Task: estimate the DFT (r2SCAN) result for NiSc$_2$Si$_3$ (#38).
Answer: density 4.17 g/cm³, energy above competing phases 403 meV/atom, cohesive energy 4.85 eV/atom and states at Fermi level 0.34 per eV per atom